Computed values

Task: estimate the HSE06 hybrid DFT result for an As_O center in monoclinic HfO2 in P2_1/c, #14 (threefold-coordinated O site, charge state +1, As relaxed off-site into an interstitial–vacancy-like configuration).
Answer: on-site force constant of As along the softest direction 9.8 eV/Å², on-site IFC of As (intermediate axis) 13.3 eV/Å² and on-site IFC of As (stiffest axis) 26.6 eV/Å²